Simulation summary

cubic HfO2(111) with a Ba2PCl(0001) overlayer was studied in r2SCAN+rVV10 with HSE06 band edges, where its valence band offset E_v(film) − E_v(substrate) equals 3.41 eV and its conduction band offset E_c(film) − E_c(substrate) equals -0.207 eV.